Simulation summary

## (100)-oriented Ga1 Ir2 Ti1 surface (I4/mmm), 4.1 Å film
PBEsol results
E_surf: 2.54 J/m^2

## A-type Y₂O₃ (P3̄m1), Ta-on-Y substitution (TaY), 1 in 18
r2SCAN+rVV10 results
substitution energy: 5.60 eV

## F1 Na1 Ni1 O4 S1 (C2/c), neutral F vacancy (VF), 32-atom cell, from the pure elements
HSE06 results
remark: not the ground state; doubtful: it includes the strain energy of another functional's geometry
E_form: 5.05 eV

## Sn5BiSe6 (C2/m), (010) surface, 12.4 Å film
r2SCAN+SOC results
remark: doubtful: it includes the strain energy of another functional's geometry
E_surf: 0.22 J/m^2